A surface Ir atom (bonded to 9 Ir, and to Al of the adsorbate; level with the adsorbate-free surface's top heavy atom) beside intact adsorbed AlMe2(OiPr) on uncovered (111) face of iridium (coverage 0.98 × 10¹⁴ cm⁻²) was studied in RPBE ΔSCF on r²SCAN+rVV10 geometries (remark: its lab check passed, but had no case like this; partly dissociated, with a bond stretched by over 18%), where its binding energy of the Ir 4f7/2 photoemission line (zero at the Fermi level, calibrated using one measured line) equals 60.29 eV and its Ir 4f7/2 chemical shift referenced to the substrate's own Ir 4f7/2 line equals -0.51 eV.